DFT results

Formula; System; Method; Quadrupole coupling eQVzz/h of ⁶⁹Ga [MHz]; Field-gradient asymmetry η; Net spin on the atom (in its Voronoi cell) [electrons]; Net s spin on the atom (in its PAW sphere) [electrons]; Net d spin on the atom (in its PAW sphere) [electrons]
GaN; point defect W_i, charge +3, spin 1/2, about Cs symmetry, nucleus: Ga with 4 N at 1.91 to 2.02 Å, 2.91 Å from the atom with the most spin; HSE06; 25.2; 0.72; 0.006; 0.001; 0.001